DFT results

Q: What does MACE-MPA-0 (machine-learned potential) give for Ca2AuO2I (R-3m) (remark: without LO-TO splitting)?
A: The top optical phonon is 521 cm⁻¹.

Q: What does MACE-MPA-0 (machine-learned potential) give for Cd2GeSb4Sn (Ama2) (remark: without LO-TO splitting)?
A: The top optical phonon is 179 cm⁻¹.

Task: estimate the GGA-PBEsol result for Cr4PtPd2Ni3 (P4mm) (remark: not the ground state; without LO-TO splitting).
Answer: top optical phonon 286 cm⁻¹

Q: What does DFT-LDA give for Li2PbSn (F-43m) (remark: without LO-TO splitting)?
A: The top optical phonon is 221 cm⁻¹.

Q: What does SevenNet-l3i5 (machine-learned potential) give for PtNi4 (I4/mmm) (remark: without LO-TO splitting)?
A: The top optical phonon is 271 cm⁻¹.

Q: What does SevenNet-l3i5 (machine-learned potential) give for Ni3Ti (Pmmn) (remark: without LO-TO splitting)?
A: The top optical phonon is 261 cm⁻¹.

Q: What does MACE-MPA-0+D3(BJ) (machine-learned potential) give for Mg5S4SnTe2 (P3m1) (remark: without LO-TO splitting)?
A: The top optical phonon is 370 cm⁻¹.

Task: estimate the r2SCAN+D3(BJ) result for C8H4N2Se2 (P21/c) (remark: without LO-TO splitting).
Answer: top optical phonon 3215 cm⁻¹

Task: estimate the GGA-PBEsol result for cesium auride (Pm-3m) (remark: without LO-TO splitting).
Answer: top optical phonon 60 cm⁻¹

Task: estimate the EAM (force field) result for Cu3Ti2 (Cmcm) (remark: doubtful: it relaxed to a cell whose proportions differ from the given one's by over 8%; without LO-TO splitting).
Answer: top optical phonon 286 cm⁻¹

Task: estimate the rVV10 result for C3H5P3O8 (Cmc21) (remark: without LO-TO splitting).
Answer: top optical phonon 3165 cm⁻¹

Task: estimate the r2SCAN+D3(BJ) result for C16H6F4N2O2 (P21/c) (at p = 2 GPa) (remark: without LO-TO splitting).
Answer: top optical phonon 3432 cm⁻¹

Q: What does r²SCAN give for SrIn3 (Pm-3m) (remark: without LO-TO splitting)?
A: The top optical phonon is 140 cm⁻¹.

Task: estimate the r2SCAN+D3(BJ) result for CF2OS (P21/c) (remark: without LO-TO splitting).
Answer: top optical phonon 1843 cm⁻¹

Task: estimate the DFT-LDA result for Nb4Zn3 (P6/mmm) (remark: without LO-TO splitting).
Answer: top optical phonon 314 cm⁻¹

Q: What does MACE-MPA-0 (machine-learned potential) give for AsC2GeMn4 (P-6m2) (remark: without LO-TO splitting)?
A: The top optical phonon is 439 cm⁻¹.

Task: estimate the GGA-PBEsol result for zinc silicate-II (uniaxially strained by -1% along [001]) (remark: without LO-TO splitting).
Answer: top optical phonon 913 cm⁻¹

Q: What does GGA-PBEsol give for Se3Sn2Sr (Immm) (remark: without LO-TO splitting)?
A: The top optical phonon is 175 cm⁻¹.

Q: What does r2SCAN+D3(BJ) give for C10H12N2 (Cc) (at p = 1.5 GPa) (remark: without LO-TO splitting)?
A: The top optical phonon is 3199 cm⁻¹.

Task: estimate the r2SCAN+D3(BJ) result for C8H10ClN3O (P-1) (remark: without LO-TO splitting).
Answer: top optical phonon 3598 cm⁻¹

Task: estimate the PET-OMat-S (machine-learned potential) result for Mn3SeTe3Zn (P3m1) (remark: without LO-TO splitting).
Answer: top optical phonon 215 cm⁻¹

Q: What does MACE-MPA-0 (machine-learned potential) give for AgCa2CuLa2O8 (Amm2) (remark: without LO-TO splitting)?
A: The top optical phonon is 648 cm⁻¹.

Task: estimate the r2SCAN+D3(BJ) result for krypton (P63/mmc) (uniaxially strained by -1% along [1-100]) (remark: without LO-TO splitting).
Answer: top optical phonon 50 cm⁻¹

Q: What does GGA-PBEsol give for Au2Se2SiTe2Zn (C2) (remark: without LO-TO splitting)?
A: The top optical phonon is 359 cm⁻¹.

Task: estimate the GGA-PBEsol result for C4H12I4N2 (P-1) (at p = 4 GPa) (remark: without LO-TO splitting).
Answer: top optical phonon 3060 cm⁻¹

Task: estimate the SevenNet-0 (machine-learned potential) result for Co4NbSc3 (P4/mmm) (remark: without LO-TO splitting).
Answer: top optical phonon 229 cm⁻¹

Task: estimate the r²SCAN result for Cl6CrNa3 (P-31c) (remark: without LO-TO splitting).
Answer: top optical phonon 349 cm⁻¹

Task: estimate the GGA-PBEsol result for As3In5PSb (Imm2) (remark: without LO-TO splitting).
Answer: top optical phonon 291 cm⁻¹

Task: estimate the r²SCAN result for NiPd3 (Cmmm) (remark: without LO-TO splitting).
Answer: top optical phonon 253 cm⁻¹

Task: estimate the PET-OMat-S (machine-learned potential) result for AlGa5P4Sb2 (Pmm2) (remark: without LO-TO splitting).
Answer: top optical phonon 397 cm⁻¹

Task: estimate the GGA-PBEsol result for Ag2AlTi (Fm-3m) (remark: without LO-TO splitting).
Answer: top optical phonon 232 cm⁻¹

Q: What does DFT-LDA give for AlRh4Ti5 (P4/mmm) (remark: without LO-TO splitting)?
A: The top optical phonon is 335 cm⁻¹.